compound; case; functional; Si(central)–P(leaving) bond length [Å]; magnitude of the imaginary vibrational frequency [cm^-1]; forming Si–F bond distance [Å]; bond angle between the attacking and departing groups [degrees]
first transition state in the aqueous cleavage of the Si-P bond of SiH2(OH)-PH2 (a cluster model of phosphorus-doped silicon) by HF; "3 further explicit waters, etchant at 1 mol/L, associative path; at this point: Si-F forms and 2 H transfers"; B3LYP-D4/C-PCM; 2.291; 541; 1.910; 85